crystal & case & method & remark & intensity-weighted band centre (harmonic) [cm^-1] & anharmonic wavenumber ν̃_anh (Morse approximation) [cm^-1] & harmonic wavenumber after deuteration (H → D) [cm^-1] \\
\hline
α-cristobalite SiO2(101) with a single-silanol density of 4.9 nm⁻² & band of the antisymmetric C-H stretch of CH3 bonded to Al (4 modes per cell) at the reacting site after the step O-SiMe3* + AlMe3 → O-AlMe2* + SiMe4 (earlier: SiMe3(NMe2) binds at O-H and loses NMe2 as HNMe2), 1.6 nm² per periodic cell & r2SCAN+rVV10 & such values missed their lab check in r2SCAN+rVV10; the product may have lower forms & 3059 & 2931 & 2260 \\